- Rb2ReCl6 (Fm-3m), (111) surface, 5.7 Å film: HSE06 (remark: not the ground state) average distance from each atom to its closest neighbor 2.596 Å, distance between the top and bottom atomic planes of the slab 2.729 Å, minimum nearest-neighbour distance 2.364 Å
- Mo2AlC (R3m), (11-20) slab, 9.0 Å thick: LDA (remark: doubtful: it includes the strain energy of another functional's geometry) surface formation energy 2.92 J/m²
- Nb6MoMn (Cmmm): SevenNet-0 (machine-learned potential) average volume per atom 17.1 Å3/atom
- Sc4Ni4GaSi3 (P2/m): HSE06 average volume per atom 14.3 Å3/atom
- CrRh3, (100) film, approximately 8 Å thick: PBEsol WF 4.96 eV
- 3R-AgInO2, Cr on the Ag site (Cr_Ag), 7.69% Cr-doped: HSE06 (remark: doubtful: differences from other cells or methods may come from unequal k-meshes, smearings or other settings) highest spin magnetic moment among all atomic sites 3.482 μ_B
- V9Mo (C2/m), (100) surface, 12.2 Å film: PBEsol WF 3.97 eV
- HfTa4VC4 (P2/m), B on the C site (B_C) (next to 2 Hf, 3 Ta and 1 V), 1 of 16 replaced: r2SCAN unit cell dimension a 5.428 Å, lattice parameter b 3.141 Å, c-axis length 7.639 Å, avg. dopant–NN distance (6 neighbors) 2.230 Å, relative change in volume per atom 0.462 %
- ZrNb5Mo10 (Imma), middle pair: PBEsol D(E) averaged from about 0.4 eV below to about 0.4 eV above EF 0.618 states/eV per atom, pair interaction energy E_int (negative values indicate attraction) 0.013 eV
- Sc3Te4 (C2/m), (001) slab, 6.3 Å thick: r2SCAN+D3(BJ)-ATM WF 4.86 eV
- CoCuIn2 (P4/mmm), neutral vacancy on the Co sublattice (V_Co), calculated in a cell of 32 atoms: PBEsol (remark: doubtful) total magnetic moment per cell 0.826 μ_B
- LiMgInO3 (Imm2), (010) slab, 8.6 Å thick: MGGAC conduction band minimum below the vacuum level 2.58 eV